Within r2SCAN, pyrite-type SnO2 is found to have a maximum polar-mode LO frequency ωLO of 693 cm⁻¹. cubic Na3PSe4 was studied in r2SCAN, where its maximum polar-mode LO frequency ωLO equals 429 cm⁻¹. triclinic Sr3Ge2B6O16 (P-1, no. 2) was studied in r2SCAN, where its maximum polar-mode LO frequency ωLO equals 1432 cm⁻¹. Within r2SCAN and r2SCAN+rVV10, orthorhombic CdCu2SiTe2Se2 (Fmm2, no. 42) is found to have a maximum polar-mode LO frequency ωLO of 392 cm⁻¹. Within r2SCAN and r2SCAN+rVV10, monoclinic ZrTl2Se3 (P21/m, no. 11) is found to have a maximum polar-mode LO frequency ωLO of 249 cm⁻¹. tetragonal ordered MgSe0.5S0.5 (I-42d, no. 122) was studied in r2SCAN, where its maximum polar-mode LO frequency ωLO equals 399 cm⁻¹. Within r2SCAN and r2SCAN+rVV10, orthorhombic AlBiSr2Te5 (Cmc21, no. 36) is found to have a maximum polar-mode LO frequency ωLO of 354 cm⁻¹. Na2PtO2 (Immm) was studied in r2SCAN, where its maximum polar-mode LO frequency ωLO equals 643 cm⁻¹. paraelectric Sn2P2S6 was studied in r2SCAN, where its maximum polar-mode LO frequency ωLO equals 593 cm⁻¹. orthorhombic NaP (P212121, no. 19) was studied in r2SCAN, where its maximum polar-mode LO frequency ωLO equals 397 cm⁻¹. triclinic Mg11Ba6F34 (P-1, no. 2) was studied in r2SCAN, where its maximum polar-mode LO frequency ωLO equals 586 cm⁻¹. SnC2O4 (C2/c) was studied in r2SCAN and r2SCAN+rVV10, where its maximum polar-mode LO frequency ωLO equals 1720 cm⁻¹. monoclinic BaPTe3 (P21/c, no. 14) was studied in r2SCAN and r2SCAN+rVV10, where its maximum polar-mode LO frequency ωLO equals 380 cm⁻¹. orthorhombic Ga2Ru (Fddd, no. 70) was studied in r2SCAN, where its maximum polar-mode LO frequency ωLO equals 301 cm⁻¹. Within r2SCAN and r2SCAN+rVV10, tetragonal ordered InSb0.5P0.5 (I-42d, no. 122) is found to have a maximum polar-mode LO frequency ωLO of 327 cm⁻¹. Within r2SCAN, LaRh(BO3)2 (R-3) is found to have a maximum polar-mode LO frequency ωLO of 1341 cm⁻¹. tetragonal Fe3YSr2O8 (P4/mmm, no. 123) was studied in r2SCAN+U and HSE06, where its maximum polar-mode LO frequency ωLO equals 733 cm⁻¹. Within r2SCAN, perovskite KZnF3 (Pm-3m) is found to have a maximum polar-mode LO frequency ωLO of 497 cm⁻¹. distorted perovskite HfSrS3 was studied in r2SCAN, where its maximum polar-mode LO frequency ωLO equals 385 cm⁻¹. monoclinic Lu6Si4O17 (P2/c, no. 13) was studied in r2SCAN, where its maximum polar-mode LO frequency ωLO equals 1063 cm⁻¹. caoxite (CaC2O4·3H2O) was studied in r2SCAN and r2SCAN+rVV10, where its maximum polar-mode LO frequency ωLO equals 3632 cm⁻¹. rhombohedral RhScCa3O6 (R-3c, no. 167) was studied in r2SCAN, where its maximum polar-mode LO frequency ωLO equals 681 cm⁻¹. Within r2SCAN, tetragonal Co5V4As5 (I-4, no. 82) is found to have a maximum polar-mode LO frequency ωLO of 380 cm⁻¹. Within r2SCAN, cubic BiRb3O3 (P213, no. 198) is found to have a maximum polar-mode LO frequency ωLO of 609 cm⁻¹.